{"formula": "a-SiO2 functionalized with OH at 4.1 groups/nm²", "case": "N atom (in C5H15N2Si; bonded to 2 C and Si) of the adsorbed product of the step O-H* + SiMe2(NMe2)2 → O-SiMe(NMe2)2* + CH4, coverage 0.69 per nm²", "xc": "r2SCAN on r2SCAN+rVV10 geometries", "remark": "one small patch, and a learned potential made the glass; the surface is metastable, as it has a lower form; the product may have lower forms", "Bader charge of N (ground state) [e]": -1.59, "Bader charge of N (with the core hole, counting its charge) [e]": -1.34, "adsorbate's gain of Bader electrons with the core hole (which overstates the charge transfer)": 0.08}
{"formula": "clean Ru(0001) surface", "case": "N atom (bonded to 2 C and Hf, and to Ru of the surface; one of 3 alike) of intact adsorbed Hf(NMe2)4, coverage 0.99 per nm²", "xc": "r2SCAN on r2SCAN+rVV10 geometries", "Bader charge of N (ground state) [e]": -1.21, "Bader charge of N (with the core hole, counting its charge) [e]": -1.19, "adsorbate's gain of Bader electrons with the core hole (which overstates the charge transfer)": 0.65, "range of the initial-state N 1s shifts over the like atoms (highest less lowest) [eV]": 0.07}
{"formula": "beta-Si3N4", "sg": "P63/m", "case": "B on Si's site next to interstitial H, charge 0, atom: N with 1 H at 1.01 Å and 2 Si at 1.71 Å, 1.0 Å from the defect", "xc": "r2SCAN", "Bader charge of N (ground state) [e]": -2.00, "change in the Bader charge of N (from the perfect crystal) [e]": 0.31}
{"formula": "clean Mo(110) surface", "case": "N atom (bonded to N and O, and to 2 Mo of the surface) of intact adsorbed N2O, coverage 0.89 per nm²", "xc": "r2SCAN on r2SCAN+rVV10 geometries", "remark": "at best metastable, as a reacted form is lower", "Bader charge of N (ground state) [e]": -0.27, "Bader charge of N (with the core hole, counting its charge) [e]": -0.47, "adsorbate's gain of Bader electrons with the core hole (which overstates the charge transfer)": 0.91}
{"formula": "(111) surface of TiN with a full oxygen overlayer where the next nitrogen layer would lie and hydrogen on every third oxygen atom", "case": "N atom (in C6H16N, which has no bond to the surface; bonded to H and 3 C; donating an H bond to O) of reacted NEt3 (turned into C6H16N (with H from the slab, with no bond to the surface)), coverage 1.08 per nm²", "xc": "r2SCAN on r2SCAN+rVV10 geometries", "remark": "an idealized termination; other products may be lower; the hole is probably overscreened in this small cell; a charge-transfer final state, so the main line may lie higher", "Bader charge of N (with the core hole, counting its charge) [e]": -1.16, "adsorbate's gain of Bader electrons with the core hole (which overstates the charge transfer)": 0.49}
{"formula": "2H-aluminium nitride", "case": "Li_Al defect, charge -2", "xc": "r2SCAN", "Bader charge of N (mean over 3 atoms 2.0 Å from the defect's centre) [e]": -2.35, "Bader charge of N (one atom 2.1 Å from the defect's centre) [e]": -2.36, "Bader charge of Al (mean over 6 atoms 3.0 Å from the defect's centre) [e]": 2.40, "Bader charge of Al (mean over 6 atoms 3.1 Å from the defect's centre) [e]": 2.40}
{"formula": "Si(100)-(2×1):H with H–Si–Si–H dimers", "case": "N atom (in C3CoNO4; bonded to O and Co, and to Si of the surface) of reacted Co(CO)3(NO) (inserted into a surface Si-Si bond), coverage 0.85 per nm²", "xc": "r2SCAN on r2SCAN+rVV10 geometries", "remark": "other products may be lower; less sure, as electrons probably drifted into a level that the hole pulls down", "Bader charge of N (with the core hole, counting its charge) [e]": -0.83, "adsorbate's gain of Bader electrons with the core hole (which overstates the charge transfer)": 0.34}
{"formula": "gaseous (tert-butyl)tris(dimethylamido)tin (Sn(tBu)(NMe2)3)", "case": "N atom (bonded to 2 C and Sn; one of 3 alike), isolated molecule", "xc": "r2SCAN on r2SCAN+rVV10 geometries", "Bader charge of N (ground state) [e]": -1.28, "Bader charge of N (with the core hole, counting its charge) [e]": -1.19, "range of the initial-state N 1s shifts over the like atoms (highest less lowest) [eV]": 0.08}
{"formula": "wurtzite gallium(III) nitride", "sg": "P63mc, no. 186", "case": "(Mg_Ga–H_i) defect complex, charge 0, atom: N with 3 Ga at 1.91 to 1.92 Å and 1 Mg at 2.02 Å, 2.0 Å from the defect", "xc": "r2SCAN", "Bader charge of N (ground state) [e]": -1.73, "change in the Bader charge of N (from the perfect crystal) [e]": -0.12}
{"formula": "bare NiAl(110) surface", "case": "N atom (bonded to 2 C and Al) of intact adsorbed Al(NMe2)3, coverage 1.08 per nm²", "xc": "r2SCAN on r2SCAN+rVV10 geometries", "remark": "the hole is probably overscreened in this small cell", "Bader charge of N (with the core hole, counting its charge) [e]": -1.28, "adsorbate's gain of Bader electrons with the core hole (which overstates the charge transfer)": 0.45}
{"formula": "GaAs(110), with one OH on each top Ga and one H on each top As", "case": "N atom (in C6H18HfN3; bonded to 2 C and Hf; accepting an H bond from O; one of 3 alike) of the adsorbed product of the step O-H* + Hf(NMe2)4 → O-Hf(NMe2)3* + HNMe2, coverage 0.74 per nm²", "xc": "r2SCAN on r2SCAN+rVV10 geometries", "remark": "the surface is metastable, as it has a lower form; the product may have lower forms", "Bader charge of N (ground state) [e]": -1.31, "Bader charge of N (with the core hole, counting its charge) [e]": -1.21, "adsorbate's gain of Bader electrons with the core hole (which overstates the charge transfer)": 0.16, "range of the initial-state N 1s shifts over the like atoms (highest less lowest) [eV]": 0.34}
{"formula": "Ir(111) slab with a p(2×2) array of O adatoms in threefold fcc positions (¼ monolayer)", "case": "N atom (bonded to O, and to Ir of the surface) of intact adsorbed NO, coverage 0.98 per nm²", "xc": "r2SCAN on r2SCAN+rVV10 geometries", "Bader charge of N (ground state) [e]": 0.25, "Bader charge of N (with the core hole, counting its charge) [e]": -0.31, "adsorbate's gain of Bader electrons with the core hole (which overstates the charge transfer)": 1.14}
{"formula": "a-Al2O3 functionalized with OH at 7.2 groups/nm²", "case": "N atom (bonded to 2 C and Mo, and to Al of the surface) of intact adsorbed Mo(NMe2)4, coverage 0.90 per nm²", "xc": "r2SCAN on r2SCAN+rVV10 geometries", "remark": "one small patch, and a learned potential made the glass; the surface is metastable, as it has a lower form; at best metastable, as a reacted form is lower", "Bader charge of N (ground state) [e]": -1.36, "Bader charge of N (with the core hole, counting its charge) [e]": -1.26, "adsorbate's gain of Bader electrons with the core hole (which overstates the charge transfer)": 0.12}